Simulation summary

We ran HSE on SrAl$_{2}$GaGe (Imm2) (remark: doubtful: it includes the strain energy of another functional's geometry) and found that its E$_{f}$ is -0.31 eV/atom.
We ran r²SCAN on GaAlSSe$_{2}$ (Cc) and found that its mean separation ⟨d⟩ between selenium and its 3 closest neighbors is 2.443 Å.
We ran r²SCAN on LaInGa (P3m1) and found that its electronic density of states near the Fermi level (within about 0.2 eV) is 0.477 states/eV per atom and its Fermi velocity averaged over the Fermi surface is 4.992 10⁵ m/s.
When Rb$_{2}$LiSb (F$\bar{4}$3m) is calculated with GGA-PBEsol (remark: without LO-TO splitting), the maximum zone-center phonon frequency (no LO-TO splitting) is 181 1/cm.